Simulation summary

Q: What does PBEsol + Kubo-Greenwood give for antisite mixing between the sublattices of Al₃Ni in Pnma, #62 (S_LRO = 0.00, versus 1 for the ordered crystal and 0 for random site occupancy, static ions, orientational average) (remark: not checked against measurements; the lattice partly rebuilt itself on relaxing; a cell changed shape, which a film might not allow)?
A: The residual electrical resistivity is 79.0 μΩ cm.

Q: What does PBEsol + Kubo-Greenwood give for random vacancies on the Hf sublattice of HfN in Fm3̄m, #225 (mean over directions with stationary atoms, defect-to-lattice-site ratio 2.9:100, or 6% of the hafnium positions) (remark: not checked against measurements)?
A: The residual electrical resistivity is 15.2 μΩ cm and the ρ_res/c (c = defect concentration) is 5.3 μΩ cm per % of sites.

Q: What does r²SCAN + Kubo-Greenwood on PBEsol geometries give for random vacancies on the Si sublattice of Ni₂Si in Pnma, #62 (mean over directions with stationary atoms, defect-to-lattice-site ratio 6.2:100, or 19% of the silicon positions) (remark: not checked against measurements)?
A: The residual electrical resistivity is 101 μΩ cm and the ρ_res/c (c = defect concentration) is 16 μΩ cm per % of sites.

Q: What does PBEsol + Kubo-Greenwood give for N atoms randomly occupying interstitial sites in NiSi in Pnma, #62 (concentration of 3.1 per 100 host sites, no thermal vibrations, isotropic average) (remark: not checked against measurements; over 15% unsure, as the sampled cells differ; a cell changed shape, which a film might not allow)?
A: The residual electrical resistivity is 61.5 μΩ cm and the ρ_res/c (c = defect concentration) is 20 μΩ cm per % of sites.